Simulation summary

Calculations on an N atom (bonded to 4 Ta at 2.03 to 2.38 Å and 1 La at 2.51 Å; bonded to the added La; in the electrode's outer plane) at La on Ta's site (0.8 Å outside the electrode's outer plane) in a stack of TaN(001)/amorphous Al2O3/TaN(001) with an excess of 4.8 O atoms nm⁻² with r2SCAN ΔSCF (remark: atoms' shifts narrowly missed their lab check; one small model of the interface; the stack has a lower, rebuilt form; includes a wider rearrangement of the stack; atoms move off their sites) yield a N 1s CEBE (zero at E_F, scale calibrated to one measured line) of 396.95 eV and a N 1s XPS chemical shift from the mean line of the electrode interior in the defect-free stack of -1.20 eV.